tetragonal zirconium silicate (ZrSiO₄) (I4₁/amd), (F(O) + V(Zr)) complex, in its lowest form at each charge by DD-r2SCAN (remark: not checked against measurements) => relaxation volume in charge state -1 with the Fermi level at the valence band maximum 4.2 Å^3, charge-state -1 relaxation volume, Fermi level pinned to the conduction band edge -0.1 Å^3, strain derivative of the defect formation energy, dE_f/dε, for biaxial tension in the (001) plane, q = -1, EF at the VBM -12 meV/%, lowest slope of formation energy vs. tensile strain among defect orientations, uniaxial stress along [100], charge -1, Fermi level at the valence band maximum -70 meV/%, maximum strain derivative of the defect formation energy over orientations, uniaxial tension along [100], charge state -1, Fermi level at the VBM 59 meV/%